{"formula": "Sc3Zr3MnBi2", "sg": "P-62m", "xc": "r2SCAN", "⟨q_Bader⟩(Sc) [e]": 1.38, "⟨q_Bader⟩(Zr) [e]": 0.69, "⟨q_Bader⟩(Mn) [e]": -2.45, "⟨q_Bader⟩(Bi) [e]": -1.88}
{"formula": "PuBiCeO2", "sg": "I4mm, tetragonal", "xc": "r2SCAN", "⟨q_Bader⟩(Ce) [e]": 1.96, "⟨q_Bader⟩(Bi) [e]": -1.19, "⟨q_Bader⟩(Pu) [e]": 1.88, "⟨q_Bader⟩(O) [e]": -1.32}
{"formula": "NaTlBa2Br6", "sg": "R3", "xc": "r2SCAN+rVV10", "⟨q_Bader⟩(Na) [e]": 0.88, "⟨q_Bader⟩(Tl) [e]": 0.67, "⟨q_Bader⟩(Ba) [e]": 1.58, "⟨q_Bader⟩(Br) [e]": -0.78}
{"formula": "C7H13N3", "sg": "P-1, triclinic", "xc": "r2SCAN+rVV10", "⟨q_Bader⟩(C) [e]": 0.44, "⟨q_Bader⟩(H) [e]": 0.05, "⟨q_Bader⟩(N) [e]": -1.24}
{"formula": "Al5Rh4Nb", "sg": "P4/mmm, tetragonal", "xc": "r2SCAN", "⟨q_Bader⟩(Nb) [e]": 0.02, "⟨q_Bader⟩(Rh) [e]": -2.19, "⟨q_Bader⟩(Al) [e]": 1.75}
{"formula": "SeICl", "sg": "P1, triclinic", "xc": "r2SCAN+rVV10", "⟨q_Bader⟩(Se) [e]": 0.26, "⟨q_Bader⟩(I) [e]": 0.17, "⟨q_Bader⟩(Cl) [e]": -0.43}
{"formula": "Sr2PtHfO6", "sg": "P21/c", "xc": "r2SCAN", "⟨q_Bader⟩(Sr) [e]": 1.63, "⟨q_Bader⟩(Pt) [e]": 1.66, "⟨q_Bader⟩(Hf) [e]": 2.65, "⟨q_Bader⟩(O) [e]": -1.26}
{"formula": "ZnRh6Co", "sg": "C2/m, monoclinic", "xc": "r2SCAN", "⟨q_Bader⟩(Co) [e]": 0.47, "⟨q_Bader⟩(Rh) [e]": -0.16, "⟨q_Bader⟩(Zn) [e]": 0.49}
{"formula": "AlMg2", "sg": "C2/m, monoclinic", "xc": "r2SCAN", "⟨q_Bader⟩(Mg) [e]": 0.80, "⟨q_Bader⟩(Al) [e]": -1.60}
{"formula": "MnSr5N5", "sg": "C2/m, monoclinic", "xc": "r2SCAN", "⟨q_Bader⟩(Sr) [e]": 1.37, "⟨q_Bader⟩(Mn) [e]": 1.52, "⟨q_Bader⟩(N) [e]": -1.61}
{"formula": "Ir2Rh3La2B4", "sg": "Fmmm, orthorhombic", "xc": "r2SCAN", "⟨q_Bader⟩(La) [e]": 1.58, "⟨q_Bader⟩(Rh) [e]": -0.50, "⟨q_Bader⟩(Ir) [e]": -0.59, "⟨q_Bader⟩(B) [e]": -0.12}
{"formula": "BaW2O4(PO4)2", "sg": "P21/c", "xc": "r2SCAN", "⟨q_Bader⟩(Ba) [e]": 1.74, "⟨q_Bader⟩(W) [e]": 3.09, "⟨q_Bader⟩(P) [e]": 3.89, "⟨q_Bader⟩(O) [e]": -1.31}
{"formula": "Ga2Zn2Ag7", "sg": "Imm2, orthorhombic", "xc": "r2SCAN", "⟨q_Bader⟩(Ag) [e]": -0.15, "⟨q_Bader⟩(Zn) [e]": 0.29, "⟨q_Bader⟩(Ga) [e]": 0.24}
{"formula": "Cu5Si2Se7", "sg": "C2, monoclinic", "xc": "r2SCAN", "⟨q_Bader⟩(Cu) [e]": 0.45, "⟨q_Bader⟩(Si) [e]": 2.01, "⟨q_Bader⟩(Se) [e]": -0.89}
{"formula": "La3CSe2", "sg": "Fddd, orthorhombic", "xc": "r2SCAN+rVV10", "⟨q_Bader⟩(La) [e]": 1.62, "⟨q_Bader⟩(C) [e]": -2.10, "⟨q_Bader⟩(Se) [e]": -1.39}
{"formula": "NiRuZnSn", "sg": "F-43m", "xc": "r2SCAN", "⟨q_Bader⟩(Ni) [e]": -0.19, "⟨q_Bader⟩(Ru) [e]": -0.72, "⟨q_Bader⟩(Zn) [e]": 0.38, "⟨q_Bader⟩(Sn) [e]": 0.53}
{"formula": "C2H7CoO8P", "sg": "P21/c", "xc": "r2SCAN+U+rVV10", "⟨q_Bader⟩(Co) [e]": 1.49, "⟨q_Bader⟩(H) [e]": 0.57, "⟨q_Bader⟩(C) [e]": 0.82, "⟨q_Bader⟩(P) [e]": 3.64, "⟨q_Bader⟩(O) [e]": -1.35}
{"formula": "Au4CuSr2Ge3", "sg": "P-4m2, tetragonal", "xc": "r2SCAN", "⟨q_Bader⟩(Sr) [e]": 1.45, "⟨q_Bader⟩(Cu) [e]": 0.12, "⟨q_Bader⟩(Au) [e]": -0.83, "⟨q_Bader⟩(Ge) [e]": 0.11}
{"formula": "InGeTe3", "sg": "P-31m, trigonal", "xc": "r2SCAN+rVV10", "⟨q_Bader⟩(In) [e]": 0.89, "⟨q_Bader⟩(Ge) [e]": 0.32, "⟨q_Bader⟩(Te) [e]": -0.41}
{"formula": "C15H20O3", "sg": "P-1, triclinic", "xc": "r2SCAN+rVV10", "⟨q_Bader⟩(C) [e]": 0.16, "⟨q_Bader⟩(H) [e]": 0.06, "⟨q_Bader⟩(O) [e]": -1.19}
{"formula": "PtBaLi2Cl8", "sg": "P-1, triclinic", "xc": "r2SCAN+rVV10", "⟨q_Bader⟩(Li) [e]": 0.91, "⟨q_Bader⟩(Ba) [e]": 1.67, "⟨q_Bader⟩(Pt) [e]": 1.06, "⟨q_Bader⟩(Cl) [e]": -0.57}
{"formula": "ZrPd8", "sg": "I4/mmm", "xc": "r2SCAN", "⟨q_Bader⟩(Zr) [e]": 1.86, "⟨q_Bader⟩(Pd) [e]": -0.23}
{"formula": "SnIn4Se7", "sg": "Pc, monoclinic", "xc": "r2SCAN+rVV10", "⟨q_Bader⟩(In) [e]": 1.11, "⟨q_Bader⟩(Sn) [e]": 0.92, "⟨q_Bader⟩(Se) [e]": -0.77}
{"formula": "Ga2In2Ca", "sg": "I4/mmm, tetragonal", "xc": "r2SCAN", "⟨q_Bader⟩(Ca) [e]": 1.42, "⟨q_Bader⟩(In) [e]": -0.16, "⟨q_Bader⟩(Ga) [e]": -0.55}
{"formula": "RhNi2Co2", "sg": "C2/m, monoclinic", "xc": "r2SCAN", "⟨q_Bader⟩(Co) [e]": 0.23, "⟨q_Bader⟩(Ni) [e]": -0.02, "⟨q_Bader⟩(Rh) [e]": -0.44}
{"formula": "Ta3AlN", "sg": "Cmcm", "xc": "r2SCAN", "⟨q_Bader⟩(Ta) [e]": 0.65, "⟨q_Bader⟩(Al) [e]": -0.11, "⟨q_Bader⟩(N) [e]": -1.85}
{"formula": "Pd(NH3)4Cl2·4NH3", "sg": "P2_1/c, monoclinic", "xc": "r2SCAN+rVV10", "⟨q_Bader⟩(Pd) [e]": 0.74, "⟨q_Bader⟩(N) [e]": -1.15, "⟨q_Bader⟩(H) [e]": 0.42, "⟨q_Bader⟩(Cl) [e]": -0.78}
{"formula": "MoNb", "sg": "Pm-3m, cubic", "xc": "r2SCAN", "⟨q_Bader⟩(Nb) [e]": 0.57, "⟨q_Bader⟩(Mo) [e]": -0.57}
{"formula": "UCu2Na2S4", "sg": "C2/m, monoclinic", "xc": "r2SCAN", "⟨q_Bader⟩(Na) [e]": 0.88, "⟨q_Bader⟩(Cu) [e]": 0.44, "⟨q_Bader⟩(U) [e]": 2.01, "⟨q_Bader⟩(S) [e]": -1.16}
{"formula": "ordered Hf0.5Ti0.5N", "sg": "I4_1/amd, tetragonal", "xc": "r2SCAN", "⟨q_Bader⟩(Hf) [e]": 2.15, "⟨q_Bader⟩(Ti) [e]": 1.74, "⟨q_Bader⟩(N) [e]": -1.94}
{"formula": "Nb7Ta2Ti3", "sg": "Immm, orthorhombic", "xc": "r2SCAN", "⟨q_Bader⟩(Ti) [e]": 0.91, "⟨q_Bader⟩(Ta) [e]": -0.58, "⟨q_Bader⟩(Nb) [e]": -0.22}
{"formula": "ZnAuNiSc", "sg": "F-43m, cubic", "xc": "r2SCAN", "⟨q_Bader⟩(Sc) [e]": 1.61, "⟨q_Bader⟩(Ni) [e]": -0.54, "⟨q_Bader⟩(Au) [e]": -1.28, "⟨q_Bader⟩(Zn) [e]": 0.21}